DFT results

formula, functional, density of states within about 0.2 eV of the Fermi level [states/eV per atom], mean Fermi velocity [10⁵ m/s]
rock-salt NZr, rSCAN, 0.320, 10.57